We ran HSE06 on r2SCAN geometries on a Zn atom (bonded to 4 O; 3.79 Å from the defect) at interstitial H (charge -1; as a hydroxyl; nearest metals Zn at 2.0 Å, Zn at 2.3 Å, Zn at 2.5 Å, Zn at 2.5 Å and Zn at 2.8 Å) in amorphous In-Zn oxide (In:Zn = 1:5) (remark: such values missed their lab check; a learned potential made the glass; it may ionize in a larger cell; metals trap two of the electrons, and in HSE06 such forms are almost never as stable as charge +1) and found that its quadrupole coupling C_Q of ⁶⁷Zn is 24.3 MHz.
When a Zn atom (bonded to 4 O; 3.12 Å from the defect) at an O vacancy (charge 0; the missing O was bonded to 1 Ga and 3 Zn; nearest metals Ga at 1.5 Å, Zn at 1.6 Å, Zn at 2.7 Å, Zn at 2.8 Å and Zn at 3.1 Å) in amorphous ternary oxide containing gallium and zinc in a mole ratio of 1 to 5 is calculated with LAK on r2SCAN geometries (remark: such values missed their lab check; a learned potential made the glass), the quadrupole coupling C_Q of ⁶⁷Zn is 19.1 MHz.
When a Zn atom (bonded to 4 O at 1.96 to 2.01 Å) (the lower in coupling of 2 such) in amorphous ternary oxide containing indium and zinc in a mole ratio of 1 to 2 (undefected host, quenched structure no. 6) is calculated with HSE06 on r2SCAN geometries (remark: such values missed their lab check; a learned potential made the glass), the quadrupole coupling C_Q of ⁶⁷Zn is -10.8 MHz.
When a Zn atom (bonded to 4 O; 2.42 Å from the defect) at an O vacancy holding two H (charge +2; as one H on metal and a hydroxyl; the missing O was bonded to 1 Ga and 3 Zn; nearest metals Zn at 1.7 Å, Zn at 2.0 Å, Zn at 2.9 Å, Ga at 3.0 Å and Zn at 3.1 Å) in amorphous ternary oxide containing gallium and zinc in a mole ratio of 1 to 2 is calculated with HSE06 on r2SCAN geometries (remark: such values missed their lab check; a learned potential made the glass; includes a lasting rearrangement of the glass), the quadrupole coupling C_Q of ⁶⁷Zn is 40.1 MHz.